According to r2SCAN, CdInGaS4 in Ama2, no. 40 has a formation energy per atom of -0.80 eV atom⁻¹.

According to PBEsol, RbAgB2F8 in Amm2, no. 38 has a formation energy per atom of -2.63 eV atom⁻¹.

At the PBE+D3(BJ) level, BiSbSeTe2 in R3m, no. 160 shows a formation energy per atom of -0.25 eV atom⁻¹.

According to LDA, TiPd2PtSi3Ge in Pm, no. 6 (remark: doubtful: it includes the strain energy of another functional's geometry) has a formation energy per atom of -0.53 eV atom⁻¹.

According to RPBE, ScTi3N4 in Cmmm (remark: doubtful: it includes the strain energy of another functional's geometry) has a formation energy per atom of -1.83 eV atom⁻¹.

At the LDA level, Na2MgPb in P63/mmc shows a formation energy per atom of -0.19 eV atom⁻¹.

According to MACE-MPA-0 (machine-learned potential), YAlO3 in R32, no. 155 has a formation energy per atom of -3.24 eV atom⁻¹. Measurements on YAlO3 (perovskite, Pnma) find a formation enthalpy of -1813.4 kJ/mol, or -3.7589 eV/atom (298 K).

At the PBEsol level, Pb9Cd3SeS5Te6 in Cm shows a formation energy per atom of -0.42 eV atom⁻¹.